First-principles data

Ge(100)-(2×1) slab fully Cl-capped at the dimers, one Cl per dimer atom, etch step (*Ge)2(*GeCl)GeCl + HCl(g) → (*Ge)2GeCl2 + *GeHCl (HCl breaking the Ge-Ge dimer bond), surface area of 1.28 nm² per cell
functional: r2SCAN+rVV10
remark: not checked against measurements
initial-state adsorption energy E_ads (negative values indicate binding): -0.15 eV
product energy with respect to the separated reactants: 0.10 eV

dissociative ionization of gaseous BOCl into BO + Cl⁺ + 2 e⁻ by electron impact
functional: B2GP-PLYP-D3(BJ)//ωB97X-D3(BJ)
remark: not checked against measurements
thermodynamic threshold energy at 0 K: 17.99 eV

the reaction MoO2Br2* → MoOBr2* + O* on Mo(110) precovered with 7.1 CH3 per nm², 1.12 nm² cell
functional: harmonic transition-state theory on RPBE//rev-vdW-DF2
remark: may be too fast, as any rise to the separated fragments isn't counted
log10 of the rate constant of the forward reaction in s⁻¹ at 200 °C: 3.7
log10 of the rate constant of the forward reaction in s⁻¹ at 300 °C: 5.3
log10 of the rate constant of the forward reaction in s⁻¹ at 400 °C: 6.4
log10 of the reactive sticking coefficient at 300 °C, neglecting site blocking by the layer: -9.9

amorphous WO₃ surface bearing 4.1 OH groups per square nanometer, a model of the native oxide on W metal, bis(2,4-dimethylpentadienyl)ruthenium adsorbed, surface cell area 1.46 nm², p = 10 Pa
functional: transition-state theory on rev-vdW-DF2//r2SCAN+rVV10
remark: not checked against measurements; one patch of a glass that a learned potential made
log10 of the fractional coverage of physisorbed or chemisorbed intact molecules in equilibrium with the gas at 250 °C, not counting reactions: -5.3

surface decomposition of AlF₃* to AlF₂* + F* on the Al termination of RuAl(100)
functional: harmonic transition-state theory on optB88-vdW//rev-vdW-DF2
remark: the same calculation in rev-vdW-DF2 missed its lab check on barriers
log10 of the rate constant of the forward reaction in s⁻¹ at 200 °C: 2.4
log10 of the rate constant of the forward reaction in s⁻¹ at 300 °C: 4.3
log10 of the rate constant of the forward reaction in s⁻¹ at 400 °C: 5.7
log₁₀(k_−1/s⁻¹), reverse step, per site with θ = 1 for each reacting adsorbate, T = 300 °C: 8.5
log10 γ at 300 °C, γ = reaction probability per gas-surface collision: 0.0

reaction 1/2 [RhCl(PF3)2]2(g) + 1/2 HCOOH(g) → Rh(s) + 2 PF3(g) + 1/2 CO2(g) + HCl(g)
functional: RPBE//rev-vdW-DF2
remark: this method missed its lab check, putting depositions too far uphill
ZPE-uncorrected reaction energy (electronic energies only): 0.85 eV
ΔG at 200 °C with each gas at 1 bar: -1.19 eV
ΔG at 300 °C with each gas at 1 bar: -1.56 eV
ΔG at 400 °C with each gas at 1 bar: -1.93 eV

aluminum at the coincidence-lattice interface between Cu(111) and the N-terminated (0001̄) face of wurtzite-structure AlN, most compressed Cu site substituted (one solute per 0.72 nm²), 13:9 commensurate cells, misorientation 13.9°, AlN strains -2.2% and -2.2%
functional: r²SCAN
remark: not checked against measurements; an idealized interface, with no sites tried inside the AlN
solute segregation energy, referenced to a substitutional site in bulk Cu (negative values favour segregation): -0.16 eV

non-crystalline InGaZnO₄ formed by cooling at 3 kelvin per picosecond, O atom (bonded to 2 In and 2 Ga; 2.98 Å from the defect) at an O vacancy (charge 0; the missing O was bonded to 1 In, 1 Ga and 2 Zn; nearest metals Zn at 1.4 Å, Zn at 1.7 Å, In at 2.3 Å, Ga at 2.7 Å and Ga at 3.1 Å)
functional: r²SCAN
remark: such values missed their lab check; a learned potential made the glass; includes a lasting rearrangement of the glass
nuclear quadrupole coupling constant C_Q of ¹⁷O: -4.26 MHz
quadrupolar asymmetry parameter η_Q: 0.89